First-principles data

PET-OMat-S+D3(BJ) (machine-learned potential) predicts that rutile germanium dioxide [P42/mnm] (-1% [001] uniaxial strain) has a lowest zone-centre optic mode frequency (negative when imaginary) of 104.6 cm⁻¹. PET-MAD-S 1.6 (machine-learned potential) predicts that GeSi2 [C2/m] (+1.5% biaxial strain in the (001) plane) has a lowest zone-centre optic mode frequency (negative when imaginary) of 112.7 cm⁻¹. MACE-MPA-0 (machine-learned potential) gives HfZr2S6 [P-3m1] a lowest zone-centre optic mode frequency (negative when imaginary) of 42.30 cm⁻¹. PET-OMat-S (machine-learned potential) predicts that ordered Cd0.5Hg0.5S0.5Te0.5 [R3m] has a lowest zone-centre optic mode frequency (negative when imaginary) of 16.31 cm⁻¹. PBE+D3(BJ) gives ordered Sn0.5Ge0.5SSe [Pm] (+1.6% [001] uniaxial strain) a lowest zone-centre optic mode frequency (negative when imaginary) of 73.00 cm⁻¹. PET-MAD-S 1.6 (machine-learned potential) gives Ca3CTe [Pm-3m] (-2.25% [001] uniaxial strain) a lowest zone-centre optic mode frequency (negative when imaginary) of 86.78 cm⁻¹. PET-MAD-S 1.6 (machine-learned potential) predicts that GeBi2S2Te2 [I-4m2] has a lowest zone-centre optic mode frequency (negative when imaginary) of -166.7 cm⁻¹. PET-OMat-S (machine-learned potential) gives CrW2O9 [Cmmm] a lowest zone-centre optic mode frequency (negative when imaginary) of -407.7 cm⁻¹. PBE+D3 gives Al3AsSb2 [I-4m2] a lowest zone-centre optic mode frequency (negative when imaginary) of 63.55 cm⁻¹. SevenNet-l3i5 (machine-learned potential) predicts that Na4H3F [P4/mmm] has a lowest zone-centre optic mode frequency (negative when imaginary) of 92.72 cm⁻¹. DFT-PBEsol predicts that Sc2O3 [R-3c] has a lowest zone-centre optic mode frequency (negative when imaginary) of 205.6 cm⁻¹, an orientationally averaged electronic relative permittivity ε_r,∞ of 4.827, a direction-averaged n(0) of 2.197 and a birefringence (n_e − n_o) of -0.083. When Sc2O3 (Ia-3) is measured, the electronic permittivity is 4 (square of refractive index) and the refractive index is 1.88 (at 550 nm). MACE-MPA-0 (machine-learned potential) gives TaAlYKO6 [P4mm] a lowest zone-centre optic mode frequency (negative when imaginary) of -50.20 cm⁻¹. DFT-PBEsol predicts that ordered Mg0.5Cd0.5Te [P3m1] ((0001) in-plane biaxial strain of +1.5%, no out-of-plane cell relaxation) has a lowest zone-centre optic mode frequency (negative when imaginary) of 32.31 cm⁻¹. DFT-r2SCAN predicts that Al4PAsSb2 [Cm] has a lowest zone-centre optic mode frequency (negative when imaginary) of 63.30 cm⁻¹. PET-MAD-S 1.6+D3(BJ) (machine-learned potential) predicts that h-scandium nitride [P63/mmc] has a lowest zone-centre optic mode frequency (negative when imaginary) of 273.9 cm⁻¹. DFT-PBE predicts that half-Heusler hafnium nickel tin [F-43m] (under uniaxial strain of -4.5% in the [111] direction, other dimensions fixed) has a lowest zone-centre optic mode frequency (negative when imaginary) of 177.1 cm⁻¹. MACE-MPA-0 (machine-learned potential) predicts that HfSrCO [P3m1] has a lowest zone-centre optic mode frequency (negative when imaginary) of 90.87 cm⁻¹. MACE-MPA-0 (machine-learned potential) gives TaNb3S8 [Cmmm] a lowest zone-centre optic mode frequency (negative when imaginary) of 66.27 cm⁻¹. MACE-MPA-0 (machine-learned potential) gives AgNO3 [R-3c] a lowest zone-centre optic mode frequency (negative when imaginary) of 54.26 cm⁻¹. MACE-MPA-0 (machine-learned potential) gives Co3Al5 [Im-3m] a lowest zone-centre optic mode frequency (negative when imaginary) of -114.6 cm⁻¹. PET-OMat-S (machine-learned potential) predicts that CdO [F-43m] (-0.75% biaxial strain in the (001) plane) has a lowest zone-centre optic mode frequency (negative when imaginary) of 314.1 cm⁻¹. rev-vdW-DF2 predicts that YLuCl6 [C2] (remark: doubtful: the pseudopotential, basis or grid may have caused an error) has a lowest zone-centre optic mode frequency (negative when imaginary) of -30.51 cm⁻¹. SevenNet-l3i5+D3(BJ) (machine-learned potential) gives wurtzite aluminum arsenide (ε_biax = -3% in the (10-10) plane) a lowest zone-centre optic mode frequency (negative when imaginary) of 65.25 cm⁻¹. MACE-MPA-0 (machine-learned potential) gives ordered In0.25Al0.75Sb0.25As0.75 [Cm] a lowest zone-centre optic mode frequency (negative when imaginary) of 70.10 cm⁻¹. Tersoff (force field) predicts that Ge2Si [C2/m] ((001) in-plane biaxial strain of +1%, no out-of-plane cell relaxation) has a lowest zone-centre optic mode frequency (negative when imaginary) of 141.2 cm⁻¹. MACE-MPA-0+D3(BJ) (machine-learned potential) predicts that zinc blende gallium antimonide [F-43m] (ε_biax = +2.4% in the (110) plane) has a lowest zone-centre optic mode frequency (negative when imaginary) of 197.8 cm⁻¹. non-SCC DFTB (tight binding) gives orthorhombic tridymite (silica) [C2221] ((001) in-plane biaxial strain of +2%, no out-of-plane cell relaxation) a lowest zone-centre optic mode frequency (negative when imaginary) of 52.70 cm⁻¹. PET-OMat-S (machine-learned potential) gives BaPbH4 [P-6m2] a lowest zone-centre optic mode frequency (negative when imaginary) of -501.3 cm⁻¹. DFT-PBE predicts that RbH [P63/mmc] has a lowest zone-centre optic mode frequency (negative when imaginary) of 55.41 cm⁻¹. SevenNet-0 (machine-learned potential) predicts that copper gallium oxide (CuGaO2) [R3m] has a lowest zone-centre optic mode frequency (negative when imaginary) of 65.98 cm⁻¹. MACE-MPA-0 (machine-learned potential) predicts that WTi [Cmme] has a lowest zone-centre optic mode frequency (negative when imaginary) of 41.84 cm⁻¹. PET-OMat-S (machine-learned potential) gives In8CuAg3 [C222] (remark: doubtful: it relaxed to a cell whose proportions differ from the given one's by over 8%) a lowest zone-centre optic mode frequency (negative when imaginary) of 29.21 cm⁻¹.